First-principles data

formula & space group & system & theory & enthalpy difference with respect to the P63/mmc structure [meV atom⁻¹] \\
\hline
RbScO2 & P4/nmm & at 3 GPa & RPA@r2SCAN & 106.3 \\